Computed values

DFT-r2SCAN run on Si4C3Ge (No. 25), -1% biaxial strain in the (001) plane finished: minimum optical phonon frequency ω_min at the Γ point (imaginary modes negative) = 147.9 cm⁻¹
DFT-HSE06 run on Hf2GaGe3 (No. 166) finished: computed electronic band gap = 0.00 eV